* ScHfP2 in I41/amd, (110) surface, 3.7 Å film: DFT-LDA workfunction 3.77 eV
* Al₆Fe in Cmcm, Sn incorporated on the Fe sublattice, substitution level 1/4: optPBE-vdW (remark: doubtful: it includes the strain energy of another functional's geometry) substitution energy E_sub 3.89 eV